DFT results

- Ti2VMoN2 (titanium vanadium molybdenum nitride) (space group Imm2, #44): r2SCAN meta-GGA ΔE_f -1.0 eV/atom
- Ta-W compound TaW (space group Cmme, #67): HSEsol computed E_gap 0.0 eV
- Au4BC (space group P4/mmm, #123): OFR2 average volume per atom 15 A^3/atom
- Zn2AlBiO6 (space group R3): PBE0 computed minimum direct band gap 3.339 eV